Simulation summary

Crystal  Case  Theory  Remark  Dissociation energy at 0 K [eV]
gas-phase dissociation AlMe(OMe)⁺ → Al(OMe)⁺ + CH3  -  ωB97M-V//ωB97X-D3(BJ)  not checked against measurements  3.83
the gas-phase dissociation Ru(CO)2(PH3)⁻ → Ru(CO)(PH3)⁻ + CO  -  ωB97M-V//ωB97X-D3(BJ)  not checked against measurements  1.93
the gas-phase dissociation CBr3I⁺ (rearranged) → CBr3 + I⁺  -  ωB97M-V//ωB97X-D3(BJ)  not checked against measurements; the ion is at best metastable  2.43
gas-phase reaction NbFCl2⁻ → NbCl2 + F⁻  -  ωB97M-V//ωB97X-D3(BJ)  not checked against measurements  4.26
loss of F⁺ from gas-phase TiF2(NH3)⁺ leaving neutral TiF(NH3)  -  ωB97M-V//ωB97X-D3(BJ)  not checked against measurements; a ground state's spin is unsure  17.72
gas-phase dissociation PH(NMe2)⁻ → PH + NMe2⁻  -  ωB97M-V//ωB97X-D3(BJ)  not checked against measurements  3.26
RhF⁺ + O dissociation pathway of isolated RhOF⁺  -  ωB97M-V//ωB97X-D3(BJ)  not checked against measurements  2.79
the gas-phase dissociation CFI⁺ → CF⁺ + I  -  ωB97M-V//ωB97X-D3(BJ)  not checked against measurements  1.62
the gas-phase dissociation Ir(Me-amd)(cod)⁺ → Ir(cod) + Me-amd⁺ (rearranged)  Me-amd: N,N'-dimethylacetamidinato, cod: 1,5-cyclooctadiene  ωB97M-V//ωB97X-D3(BJ)  not checked against measurements  6.63
gas-phase dissociation ScCl3(OMe2)⁺ → ScCl3⁺ + Me2O  -  ωB97M-V//ωB97X-D3(BJ)  not checked against measurements  2.47
breakup of free SiH2(OH2)⁺ into the H2O⁺ fragment ion and its neutral partner SiH2  -  ωB97M-V//ωB97X-D3(BJ)  not checked against measurements  5.67
gas-phase reaction SF5⁻ → SF4 + F⁻  -  ωB97M-V//ωB97X-D3(BJ)  not checked against measurements  2.37
gas-phase dissociation BBr3(PMe3)⁺ → BBr3⁺ + PMe3  -  ωB97M-V//ωB97X-D3(BJ)  not checked against measurements  3.05
Br atom loss from the rearranged gas-phase CH2Br2⁺ ion to give CH2Br⁺  -  ωB97M-V//ωB97X-D3(BJ)  not checked against measurements  1.19
loss of Cl⁺ from gas-phase GeClBr3⁺ leaving neutral GeBr3  -  ωB97M-V//ωB97X-D3(BJ)  not checked against measurements  6.24
the gas-phase dissociation Si(NH2)(NMe2)2⁺ → Si(NMe2)2 + NH2⁺  -  ωB97M-V//ωB97X-D3(BJ)  not checked against measurements  8.61